Simulation summary

Formula	Case	Theory	Remark	Bond length O-H [Å]	Bond length O-Si (to the surface) [Å]	Hydrogen-bond length from H to its acceptor (donated to O) [Å]	Height above the adsorbate-free surface's top heavy atom [Å]
α-cristobalite SiO2(101) with 2.4 OSiMe3 and 2.4 OH per nm²	O atom (in OH; bonded to H, and to Si of the surface; donating an H bond to O) of reacted H2O2 (split into CH4O (with CH3 from the slab, with no bond to the surface) and OH (on Si)), coverage 0.61 per nm²	r²SCAN+rVV10	one of several forms of this termination; other products may be lower	0.98	1.62	1.75	-0.6